Simulation summary

Task: estimate the transition-state theory on optB88-vdW//r²SCAN+rVV10 (no better than guessing on published processes) result for the initial uptake of tetrakis(tert-butoxo)hafnium with no inhibitor on clean NiAl(110) versus amorphous HfO₂ with a surface OH density of 6.7 per nm² (precursor pressure of 10 Pa) (remark: r2SCAN+rVV10 missed its lab check on sticking probabilities; first steps on ideal surfaces, not a film's selectivity; one patch of a glass that a learned potential made; this approach missed its lab check on selectivity; uptake on NiAl(110) may be too high).
Answer: log₁₀(r(NiAl(110))/r(HfO₂)), T = 150 °C -0.1, log₁₀(r(NiAl(110))/r(HfO₂)), T = 250 °C -1.6 and log₁₀(r(NiAl(110))/r(HfO₂)), T = 350 °C -3.2